Simulation summary

When the Ta_Cu–S_Cu defect pair in copper (Fm-3m) (108-site supercell) is calculated with RPBE on rescaled r2SCAN geometries (remark: not checked against measurements; the interaction reaches far, so further shells and periodic images may matter; only an order of magnitude, with no vibrational entropy), the log10 of the equilibrium association constant K = [XY]/([X][Y]) in dilute solution at 100 °C (pair and free-solute concentrations per host atom) is 5.0 and the log10 of the equilibrium association constant K = [XY]/([X][Y]) in dilute solution at 400 °C (pair and free-solute concentrations per host atom) is 3.3.